Calculated properties

Ru(0001) (clean surface), bis(ethylcyclopentadienyl)ruthenium adsorbed on a full inhibitor layer of trichloro(propyl)silane (bound by Si(nPr)Cl3 → SiC3H7Cl* + 2 Cl*; 1.3 per nm²), in-plane cell area 1.57 nm² by transition-state theory on r2SCAN+rVV10 (remark: not checked against measurements; with estimated vibrations) -> Arrhenius parameter E_a of molecular desorption at 250 °C 1.98 eV, log10 A (s⁻¹), molecular desorption, 250 °C 18.5, log10(k_des/s⁻¹) for molecular desorption at 150 °C -5.1, log10(k_des/s⁻¹) for molecular desorption at 250 °C -0.6, log10(k_des/s⁻¹) for molecular desorption at 350 °C 2.5
a-SiO₂ (4.1 OH/nm²), butanethiol adsorbed, in-plane cell area 1.45 nm² by transition-state theory on HSE06-D3(BJ)//r2SCAN+rVV10 (remark: not checked against measurements; one patch of a glass that a learned potential made; the slab has a lower form) -> Arrhenius parameter E_a of molecular desorption at 250 °C 0.91 eV, log10(k_des/s⁻¹) for molecular desorption at 150 °C 6.5, log10(k_des/s⁻¹) for molecular desorption at 250 °C 8.6, log10(k_des/s⁻¹) for molecular desorption at 350 °C 10.0, log10(k_des/s⁻¹) for molecular desorption at 450 °C 11.0
a-Al₂O₃ (7.2 OH/nm²), MoO2Cl2 adsorbed on a full inhibitor layer of 2,2,6,6-tetramethyl-3,5-heptanedione (enol) (bound by Hthd + OH* → C11H19O2* + H2O; 1.8 per nm²), less one molecule per cell,, in-plane cell area 1.11 nm² by transition-state theory on rev-vdW-DF2//r2SCAN+rVV10 (remark: not checked against measurements; one patch of a glass that a learned potential made; the slab has a lower form; with estimated vibrations) -> Arrhenius parameter E_a of molecular desorption at 400 °C 1.45 eV, log10(k_des/s⁻¹) for molecular desorption at 250 °C 3.6, log10(k_des/s⁻¹) for molecular desorption at 400 °C 6.8, log10(k_des/s⁻¹) for molecular desorption at 550 °C 8.8
W(110) (clean surface), HfCl4 adsorbed on a full inhibitor layer of butyl(dimethylamino)dimethylsilane (bound by SiMe2(nBu)(NMe2) → SiC8H20N* + ½ H2; 2.0 per nm²), less one molecule per cell,, in-plane cell area 1.48 nm² by transition-state theory on rev-vdW-DF2//r2SCAN+rVV10 (remark: not checked against measurements; it binds more strongly between the inhibitors; with estimated vibrations) -> Arrhenius parameter E_a of molecular desorption at 250 °C 0.39 eV, log10(k_des/s⁻¹) for molecular desorption at 150 °C 11.7, log10(k_des/s⁻¹) for molecular desorption at 250 °C 12.7
β-Si₃N₄(0001) with 6.0 OH/nm² and 6.0 NH/nm², tetrakis(dimethylamido)molybdenum adsorbed, in-plane cell area 1.50 nm² by transition-state theory on r2SCAN+rVV10 (remark: not checked against measurements; the slab has a lower form) -> Arrhenius parameter E_a of molecular desorption at 250 °C 0.83 eV, log10 A (s⁻¹), molecular desorption, 250 °C 17.8, log10(k_des/s⁻¹) for molecular desorption at 150 °C 8.0, log10(k_des/s⁻¹) for molecular desorption at 250 °C 9.9, log10(k_des/s⁻¹) for molecular desorption at 350 °C 11.1, log10(k_des/s⁻¹) for molecular desorption at 450 °C 12.0
bare TiN(100), tricarbonyl(trimethylenemethane)ruthenium adsorbed on a full inhibitor layer of ethanethiol (bound by EtSH → C2H5S* + ½ H2; 5.0 per nm²), less one molecule per cell,, 1.78 nm² cell by transition-state theory on rev-vdW-DF2//r2SCAN+rVV10 (remark: not checked against measurements; with estimated vibrations) -> Arrhenius parameter E_a of molecular desorption at 250 °C 0.86 eV, log10(k_des/s⁻¹) for molecular desorption at 150 °C 9.1, log10(k_des/s⁻¹) for molecular desorption at 250 °C 11.1, log10(k_des/s⁻¹) for molecular desorption at 350 °C 12.4
amorphous HfO2 with 6.7 OH per nm², tricarbonyl(trimethylenemethane)ruthenium adsorbed on a full inhibitor layer of butylphosphonic acid (bound by BuPO3H2 + OH* → PC4H10O3* + H2O; 3.3 per nm²), less one molecule per cell,, 1.19 nm² cell by transition-state theory on optB88-vdW//r2SCAN+rVV10 (remark: not checked against measurements; one patch of a glass that a learned potential made; with estimated vibrations) -> Arrhenius parameter E_a of molecular desorption at 250 °C 1.00 eV, log10(k_des/s⁻¹) for molecular desorption at 150 °C 5.7, log10(k_des/s⁻¹) for molecular desorption at 250 °C 8.0, log10(k_des/s⁻¹) for molecular desorption at 350 °C 9.5